Computed values

r²SCAN predicts that HfTaBe4 in P6/mmm has an energy of formation of -0.22 eV per atom.

r2SCAN+rVV10 gives hexagonal HfZr₂N in P6₃/mmc an energy of formation of -1.01 eV per atom.